First-principles data

HfK2H6 (P-62m, no. 189), Cs_K, 1 in every 12 substituted | r²SCAN+rVV10 (remark: doubtful: it includes the strain energy of another functional's geometry) | substitution energy: 0.53 eV
HfMn4Al (F-43m), neutral Hf vacancy, 24-atom cell | mBEEF (remark: doubtful) | net spin moment of the cell: 17.11 μB
Sn3ZnMg4 (P4/mmm, no. 123) | PET-OMAD-S (machine-learned potential) | lowest optical phonon at the zone centre (negative if imaginary): 23.39 cm⁻¹
Ga2Ni5Mn (Fmmm, no. 69) | PBEsol | lattice constant a: 5.247 Å | lattice constant b: 5.248 Å | lattice constant c: 13.18 Å | density: 8.928 g/cm³ | mean distance to the nearest neighbour: 2.469 Å | mean distance from Ga to its 12 nearest neighbours: 2.523 Å
Sc7ZrMg6 (Amm2, no. 38) | r2SCAN | density of states within about 0.4 eV of the Fermi level: 1.036 states/eV per atom | energy of mixing from Mg3Zr4 and Mg3Sc4 in the I4/mmm structure: -3.337 meV/atom
(11-20) Pd3Co surface (R-3m, no. 166), 6.7-Å-thick slab | PBEsol | work function: 4.62 eV
Os2LaB2 (Fddd, no. 70), P_B, 1 in every 12 substituted | r2SCAN | density of states within about 0.4 eV of the Fermi level: 0.338 states/eV per atom
(1 0 1) Bi3Pd4 surface (I4/mmm, no. 139), 10.4-Å-thick slab | HSE03 | theoretical band gap: 0.00 eV